the gas-phase dissociation HiPr-amd⁺ → CH3CHNC(CH3)NHCH(CH3)2⁺ + CH3, parent molecule: N,N'-diisopropylacetamidine by ωB97M-V//ωB97X-D3(BJ) (remark: not checked against measurements) → dissociation energy at 0 K 0.73 eV
the gas-phase dissociation Si2H6⁻ → Si2H5 + H⁻ by ωB97M-V//ωB97X-D3(BJ) (remark: not checked against measurements; the ion is at best metastable) → dissociation energy at 0 K 2.48 eV
the gas-phase dissociation SbH2(SH)⁻ → SbH(SH) + H⁻ by ωB97M-V//ωB97X-D3(BJ) (remark: not checked against measurements) → dissociation energy at 0 K 2.36 eV
gas-phase dissociation PtHMe3⁺ → PtMe3 + H⁺ by ωB97M-V//ωB97X-D3(BJ) (remark: not checked against measurements) → dissociation energy at 0 K 8.00 eV
the gas-phase dissociation NHSiMe3⁺ (rearranged) → (CH3)2SiNH + CH3⁺, parent molecule: trimethylsilylaminyl radical by ωB97M-V//ωB97X-D3(BJ) (remark: not checked against measurements) → dissociation energy at 0 K 5.95 eV
the gas-phase dissociation AlH2(NH3)⁺ → AlH2 + NH3⁺ by ωB97M-V//ωB97X-D3(BJ) (remark: not checked against measurements) → dissociation energy at 0 K 5.67 eV
gas-phase reaction SiCl3(OCH2CF3)⁻ → SiCl3⁻ + OCH2CF3 by ωB97M-V//ωB97X-D3(BJ) (remark: not checked against measurements) → dissociation energy at 0 K 2.69 eV
gas-phase reaction Ir(CO)(NO)⁻ → Ir(NO)⁻ + CO by ωB97M-V//ωB97X-D3(BJ) (remark: not checked against measurements; the double hybrid and the other functionals disagree; spin-contaminated) → dissociation energy at 0 K 2.50 eV